Simulation summary

| Formula | Space group | Theory | Formation energy per atom [eV per atom] |
|---|---|---|---|
| BaSrMgWO₆ | F-43m | HSE06 | -2.79 |